Within r2SCAN, an O atom (bonded to 1 In and 2 Ga at 1.86 to 2.22 Å) in melt-quenched amorphous InGaZnO₄ (quench rate 270 K/ps) (quenched sample no. 7, free of defects) (remark: such values missed their lab check; a learned potential made the glass) is found to have an oxygen-17 quadrupolar coupling C_Q of 5.57 MHz and a ηQ of 0.21.